Simulation summary

Calculations on the (110) surface of Fe3MnPtNi in P4mm (5.4 Å film) with MACE-MPA-0 (machine-learned potential) yield a surface energy σ of 2.2 J/m2. With DFT (PBEsol), we obtain for the SiGe₂N₄(010) surface in P2₁/m (slab thickness = 4.5 Å) a surface energy σ of 2.5 J/m2. With r2SCAN meta-GGA, we obtain for the rutile germania(110) surface (slab thickness = 12.5 Å) a surface energy σ of 1.2 J/m2. Calculations on the monoclinic aluminum niobate(100) surface in C2/m (slab thickness = 11.7 Å) with DFT (PBE) yield a surface energy σ of 1.3 J/m2. With MACE-MPA-0 (machine-learned potential), we obtain for the wolframite-type scandium niobate(001) surface (slab thickness = 5.1 Å) a surface energy σ of 1.0 J/m2. Calculations on the (100) surface of α-cristobalite SiO2 in P41212 (5.0 Å film) with revTPSS (remark: doubtful: it includes the strain energy of another functional's geometry) yield a surface energy σ of 0.7 J/m2. Measurements on SiO2 (phase not stated) find a mean surface energy of 0.307 J/m² (silica). Calculations on the (001) surface of Zr3CN2 in I4/mmm (20.8 Å film) with DFT (PBEsol) yield a surface energy σ of 1.4 J/m2. Calculations on the CuPt₃(110) surface in Pmmm (slab thickness = 9.0 Å) with MACE-MPA-0 (machine-learned potential) yield a surface energy σ of 1.5 J/m2. Calculations on the (11-20) surface of InB3P2Sb2 in R3m (5.6 Å film) with DFT (PBE) yield a surface energy σ of 0.7 J/m2. With PBEsol+D3(BJ), we obtain for the ordered CdSe₀.₅Te₀.₅(100) surface in Pmn2₁ (slab thickness = 4.4 Å) a surface energy σ of 0.5 J/m2. Calculations on the (11-20) surface of MoRu in P-6m2 (6.9 Å film) with DFT (PBE) (remark: doubtful: it includes the strain energy of another functional's geometry) yield a surface energy σ of 2.6 J/m2. With PET-OMAD-S (machine-learned potential), we obtain for the Sc₂YN₃(110) surface in I4/mmm (slab thickness = 6.9 Å) a surface energy σ of 1.1 J/m2. With PET-OMat-S (machine-learned potential), we obtain for the beta-silicon nitride(0001) surface in P6₃/m (slab thickness = 7.3 Å) a surface energy σ of 2.7 J/m2. As measured, Si3N4 (phase not stated) has a mean surface energy of 1.8 J/m² (powder, clean, not oxidised). With SevenNet-l3i5 (machine-learned potential), we obtain for the AuMg₃(0001) surface in P6₃/mmc (slab thickness = 12.7 Å) a surface energy σ of 0.6 J/m2. With PET-OMat-S (machine-learned potential), we obtain for the ReMo₂(001) surface in Fmmm (slab thickness = 13.2 Å) a surface energy σ of 2.8 J/m2. Calculations on the (11-20) surface of Ga2Te3 in R-3m (4.1 Å film) with DFT (PBEsol) yield a surface energy σ of 0.1 J/m2.